DFT results

compound & symmetry & theory & mean Ca Bader volume [Å³] & mean Mg Bader volume [Å³] & mean Ag Bader volume [Å³] \\
\hline
CaMg4Ag & Pmma, No. 51 & DFT-r2SCAN & 17.6 & 18.5 & 55.5 \\